| Compound | Symmetry | Theory | Formation enthalpy [eV atom⁻¹] |
|---|---|---|---|
| monoclinic La2NiPtN | P21/m | r2SCAN | -1.04 |
| Zr3Fe3NiGe2 | P-62m | r2SCAN | -0.48 |